DFT results

LAK gives BaPdSb2 in Cmcm, #63 (crystal structure from r2SCAN, cell edges a, c, b in order of increasing length) (remark: without dispersion, so weakly bound layers or chains may lie too far apart) a Fermi velocity averaged over the Fermi surface of 7.17 ×10⁵ m/s.
PBEsol (partly with r2SCAN force constants) + T-matrix and Boltzmann transport predicts that N on O's site in alpha-Al2O3 in R-3c (charge +5, N relaxed off the site, like an interstitial beside a vacancy, no free-carrier scattering, 1e20 defects/cm³) (remark: the same calculation in r2SCAN missed its lab check on dopants that give free carriers; the defect's scattering is probably a little low) has an average defect scattering rate of 2 THz phonons from the force-constant difference alone of 4.1 ns⁻¹, an average defect scattering rate of 3 THz phonons from the force-constant difference alone of 23 ns⁻¹, an average defect scattering rate of 4 THz phonons from the force-constant difference alone of 130 ns⁻¹, an average defect scattering rate of 6 THz phonons from the force-constant difference alone of 370 ns⁻¹, an average defect scattering rate of 8 THz phonons from the force-constant difference alone of 340 ns⁻¹ and an average defect scattering rate of 12 THz phonons from the force-constant difference alone of 330 ns⁻¹.
transition-state theory on rev-vdW-DF2//r2SCAN+rVV10 predicts that the reaction O-[C8H11O2Si]* + MoO2Cl2 → O-MoOCl2(O[C8H11O2Si])* at a full inhibitor layer of trimethoxy(phenyl)silane (bound by SiPh(OMe)3 + H* → SiC8H11O2* + CH4O; 2.1 per nm²), less one molecule per cell, on amorphous SiO2 with 4.1 OH per nm² (1.45 nm² cell, gas at 10 Pa) (remark: not checked against measurements; one patch of a glass that a learned potential made; the reference layer relaxed to a lower form; the slab has a lower form; with estimated vibrations) has a log10 of the forward rate constant from the adsorbed state (s⁻¹) at 400 °C of -0.7.
RPBE//rev-vdW-DF2 predicts that adsorbed CH3CC on Ni/Si-terminated NiSi(111) (remark: the same calculation in rev-vdW-DF2 missed its lab check) has a formation energy relative to CH4(g) and H2(g) of 4.36 eV.
PBEsol on rescaled r2SCAN geometries gives an I interstitial defect in iridium in Fm-3m, #225 (p(HI) = p(H2) = 1 bar, assuming no compound formation) (remark: not checked against measurements; the small cell strains the interstitial, raising its energy) a log10 of the equilibrium concentration of dissolved I in atoms per host atom at 100 °C of -178.5, a log10 of the equilibrium concentration of dissolved I in atoms per host atom at 400 °C of -101.7 and a log10 of the equilibrium concentration of dissolved I in atoms per host atom at 800 °C of -66.0.
transition-state theory on rev-vdW-DF2//r2SCAN+rVV10 (no better than guessing on published processes) predicts that the initial uptake of dichlorobis(cyclopentadienyl)hafnium after the inhibitor (dimethylamino)trimethylsilane (100 Pa; a full layer wherever it stays) on bare Cu(111) as against amorphous SiO2 with 4.1 × 10¹⁴ OH/cm² (P_prec = 10 Pa) (remark: this method missed its lab check on sticking probabilities; first steps on ideal surfaces, not a film's selectivity; one patch of a glass that a learned potential made; the limits are for a further step that takes 1 s or no time; the reference surface relaxed to a lower form; the slab has a lower form; this approach missed its lab check on selectivity; uptake on Cu(111) may be too high; uptake on SiO2 may be too high) has a lower bound on log10 of the ratio of uptake rates, Cu(111) to SiO2, at 150 °C of 24.5, a lower bound on log10 of the ratio of uptake rates, Cu(111) to SiO2, at 250 °C of 18.7, an upper estimate of log10 of the uptake rate on Cu(111) relative to SiO2 at 150 °C of 31.4 and an upper estimate of log10 of the uptake rate on Cu(111) relative to SiO2 at 250 °C of 25.7.
rev-vdW-DF2 gives the band of the Si-Cl stretch of Cl bonded to Si (mixed with the motion of the slab's own bonds; one mode per cell) at the reacting site before the step Cl* + H* → HCl(g) (with both atoms from the first of two neighbouring top atoms that aren't dimerised (SiH-Cl and SiH-H); each site atom also has an outer H) on Si(001)-(2×1):H surface (termination intact outside the sites involved) (cell covering 2.4 square nanometres) a harmonic frequency of 510 cm-1.
ωB97M-V without VV10//ωB97X-D3(BJ) gives gaseous GeCl(OEt) (name: chloro(ethoxo)germanium) (remark: not checked against measurements) an isotropic static electronic polarizability of 11.1 Å^3.
B2GP-PLYP-D3(BJ)//ωB97X-D3(BJ) gives the gas-phase dissociative ionization e⁻ + SiHMeCl2 → SiHMeCl + Cl⁺ + 2 e⁻ (remark: not checked against measurements) a minimum energy thermochemically required for the reaction at 0 K of 17.66 eV.
transition-state theory on HSE06-D3(BJ)//r2SCAN+rVV10 gives the reaction RuO3(OH)* + H2 → RuHO2(OH)2* on amorphous HfO2 with 6.7 OH per nm², carrying the product of O-H* + RuO4 → O-RuO3(OH)* (1.19 nm² cell, gas at 10 Pa) (remark: not checked against measurements; its electronic state is in doubt; one patch of a glass that a learned potential made; other bonds change too; with estimated vibrations) a log10 of the forward rate constant from the adsorbed state (s⁻¹) at 250 °C of -3.2.
PBEsol + Boltzmann transport with a constant mean free path predicts that fluorite-type CoSi2 in Fm-3m (r2SCAN structure) (remark: the same calculation in r2SCAN missed its lab check) has a n_H(295 K) from the magnitude of the mean Hall coefficient of 2.82 ×10²² cm⁻³ and a Hall mobility at 295 K normalized to a 1 nm mean free path of 2.40 cm²/Vs.
ωB97M-V//ωB97X-D3(BJ) predicts that the gas-phase dissociation NHBr2⁻ (in loosely held pieces) → NBr2⁻ (as loosely held pieces) + H (remark: not checked against measurements) has a 0 K dissociation energy of 3.48 eV.
ωB97X-D3(BJ) predicts that the reactant complex of the gas-phase oxygen transfer WO3 + CO → WO2 + CO2 (S = 0) has a r(W–O) of the scissile bond of 1.73 angstrom, a W–O Mayer BO (bond cleaved in the reaction) of 1.98, a C-O internuclear distance for the bond formed in going from reactants to products of 3.14 angstrom and a MBO of the C–O bond that forms in the reaction of 0.02.
HSE06 on r2SCAN geometries gives a Zn atom (bonded to 5 O; to 4 O without the defect; 3.98 Å from the defect) at an O vacancy (charge +2; the missing O was bonded to 2 In and 1 Zn; nearest metals In at 2.2 Å, In at 2.5 Å, Zn at 2.7 Å, Ga at 3.4 Å and Ga at 3.5 Å) in amorphous multicomponent oxide with In, Ga and Zn cations in a mole ratio of 1:3:2 (remark: such values missed their lab check; a learned potential made the glass; includes a lasting rearrangement of the glass) a ⁶⁷Zn quadrupolar coupling constant C_Q of -19.6 MHz.
ωB97M-V//ωB97X-D3(BJ) gives gaseous AlMe(OAc)⁻ (anion of: (acetato)(methyl)aluminium) a ground-state spin multiplicity (2S + 1) of 1.
ωB97M-V//ωB97X-D3(BJ) gives the gas-phase dissociative ionization e⁻ + HfCpCl → HfCl + Cp⁺ + 2 e⁻ (remark: not checked against measurements; a ground state's spin is unsure; spin-contaminated) a minimum energy thermochemically required for the reaction at 0 K of 12.95 eV.
r2SCAN+rVV10 predicts that P42/nmc-phase Hf0.5Zr0.5O2 with 3.12% Al and 3.12% Sc cation substitution, compensated by vacancies on 1.56% of the O sites (fully relaxed Hf15Zr15AlScO63 supercell, one special quasi-random structure) (remark: not checked against measurements; the tetragonal cell is distorted, and is tetragonal only on average) has a bulk modulus K (VRH) of 188 GPa and a G_VRH of 59 GPa.
PBEsol on HSE06 geometries gives a F interstitial defect in bixbyite indium oxide in Ia-3, #206 (charge 0, spin 1/2, about C1 symmetry, nucleus: In with 6 O at 2.12 to 2.27 Å, 2.27 Å from the atom with the most spin) a quadrupolar coupling constant C_Q of ¹¹⁵In of 127 MHz and a spin density integrated over the atom's Voronoi cell of -0.003 electrons.
HSE06 on r2SCAN geometries predicts that a Zn atom (bonded to 4 O and 1 H; to 5 O without the defect; 2.18 Å from the defect) at an O vacancy holding two H (charge 0; as two H on metals; the missing O was bonded to 1 In, 1 Ga and 1 Zn; nearest metals Ga at 1.9 Å, Zn at 2.3 Å, In at 2.5 Å, Ga at 2.8 Å and Ga at 3.1 Å) in InGaZnO4 in the amorphous state (remark: such values missed their lab check; a learned potential made the glass; includes a lasting rearrangement of the glass) has a ⁶⁷Zn quadrupolar coupling constant C_Q of -31.0 MHz.
rev-vdW-DF2//r2SCAN+rVV10 gives the reaction H* + H* → H2(g) (recombinative desorption) at two bonded surface atoms (Ga-H and N-H) on otherwise clean GaN(10-10), with one Al atom in the nearest like top site that isn't bonded to the site (cell cross-section 1.32 nm² parallel to the surface) (remark: r2SCAN+rVV10 missed its lab check on barriers) an activation barrier of 2.40 eV and a ΔE‡_rev (adsorbed products) of 0.75 eV.
HSE06 predicts that ThSi2-type YSi2 in I41/amd (r2SCAN structure) has a ρ₀λ product along a (constant mean free path approximation) of 14.1 ×10⁻¹⁶ Ω m², a ρλ along the c axis at constant λ of 10.4 ×10⁻¹⁶ Ω m² and a resistivity scaling figure of merit ρλ (constant-λ approximation, from orientation-averaged σ) of 12.6 ×10⁻¹⁶ Ω m².
r2SCAN+rVV10 predicts that w-GaN:Yb with Yb at 16.7% of cation sites (fully relaxed Ga40Yb8N48 supercell, one special quasi-random structure) (remark: not checked against measurements) has a static dielectric tensor component ε_11 = ε_22 at constant strain (3 ∥ c) of 10.15 and a static dielectric constant parallel to c at constant strain, ε_∥^S of 11.88.
r2SCAN+SOC + Boltzmann transport with a constant mean free path predicts that Li2AuSb in F-43m, #216 (after r2SCAN structural relaxation) (remark: the same calculation in r2SCAN missed its lab check; the lattice has imaginary phonons at 295 K in one or more functionals) has a n_H(295 K) from the magnitude of the mean Hall coefficient of 0.0656 ×10²² cm⁻³ and a Hall mobility at 295 K normalized to a 1 nm mean free path of 7.49 cm²/Vs.
B3LYP-D4/C-PCM predicts that aqueous Si(OSiH3)3-SiH3 (before any attack on the bond shown by the dash) has a Si–Si distance to the leaving group of 2.328 angstrom.
r2SCAN+rVV10 predicts that the band of the wag of SiH2 bonded to Si (mixed with the wag of H bonded to two Si; one mode per cell) at the reacting site after the step Si2H6(g) → Si2H5* + H* (at the two atoms of one dimer (bare Si and bare Si)) on clean Si0.75Ge0.25(001)-2×1 (cell covering 2.4 square nanometres) (remark: not checked against measurements; this method's intensities are noisy on Si and Ge, and weak ones by twofold or more; the product may have lower forms) has an infrared intensity per cell for polarization perpendicular to the surface of 25 km/mol.
HSE06 on r2SCAN+rVV10 geometries predicts that polar orthorhombic (Pca21) ZrO2 with Ge on 3.12% of the cation sites and uncompensated vacancies on 3.12% of the O sites (stress-free, one quasi-random Zr31GeO62 cell, uniform polarization reversal with oxygen crossing the cation planes, through Pbcm) (remark: not checked against measurements) has a ferroelectric switching barrier of 155.9 meV per formula unit.
r²SCAN predicts that an O atom (bonded to 3 Ga at 1.87 to 1.95 Å) (the highest in coupling of 3 such) in Ga2O3 in the amorphous state (no defects, quench #1) (remark: such values missed their lab check; a learned potential made the glass) has a ¹⁷O quadrupole coupling constant (C_Q) of 6.58 MHz and an EFG asymmetry parameter η of 0.43.
harmonic transition-state theory on optB88-vdW//rev-vdW-DF2 gives the reaction Mo(N(CH3)2)4* + O* → Mo(CH3NCH2)(N(CH3)2)3* + OH* on Mo(110) precovered with 4.6 O per nm² (1.75 nm² cell) (remark: the same calculation in rev-vdW-DF2 missed its lab check on clean surfaces' barriers; may be too fast, as any rise to the separated fragments isn't counted) a log10 k_fwd (s⁻¹ per site, unit coverages) at 200 °C of -0.3, a log10 k_fwd (s⁻¹ per site, unit coverages) at 300 °C of 1.9 and a log10 k_fwd (s⁻¹ per site, unit coverages) at 400 °C of 3.5.
r2SCAN+rVV10 predicts that C2H4 adsorbed on TiN(111) terminated by a NH monolayer that continues the N sublattice (adsorbed without dissociation, 1.08/nm²) (remark: an idealized termination) has a min. nonbonded d(H···H), adsorbate-surface of 2.12 angstrom, a maximum adsorption-induced C–C bond length change of 0.002 angstrom and a largest change in C–H bond distance upon adsorption of 0.002 angstrom.
B3LYP-D4/C-PCM gives the second transition state in the aqueous cleavage of the Si-Br bond of SiH(SiH3)2-Br (a cluster model of silicon after a halogen's etch) by water (3 further explicit waters, in pure water, associative path; at this point: Si-Br breaks and H transfer) a Si-Br bond distance (bond to the leaving group) of 2.906 angstrom and a magnitude of the imaginary frequency ν‡ of 489 cm-1.
ωB97M-V/SMD//B3LYP-D4 with 12 explicit outer waters and a learned potential's vibrations predicts that the aqueous conversion of [MoO2(PO4)(OH)(H2O)]²⁻ (octahedral, singlet, ligand bound by 2 phosphoryl O) to [MoO3(HPO4)]²⁻ (tetrahedral, singlet, ligand bound by 1 phosphoryl O, protonated at phosphoryl O) (balanced by liquid water; ligand, in any protonation state: phosphate) (remark: not checked against measurements; unsure by about 10 kJ/mol) has a standard Gibbs free energy change at 25 °C of 23.0 kJ mol⁻¹.
PBE0-D3(BJ) predicts that gaseous MoI5 has a molecular dipole of 2.00 D, a highest occupied molecular orbital (HOMO) energy of -6.62 eV, a theoretical E_LUMO − E_HOMO of 1.94 eV, an E_ZPE of 9.2 kJ mol⁻¹, a S° at T = 298 K of 482 J/(mol K) and a harmonic wavenumber of the strongest infrared band of 240 cm-1.